First-principles data

| crystal | space group | theory | remark | bulk modulus [GPa] |
|---|---|---|---|---|
| TiPdHg2 | P4/mmm | PET-OMat-S (machine-learned potential) | not the ground state | 108 |
| W2AlC | P63/mmc | DFT (PBEsol) | - | 221 |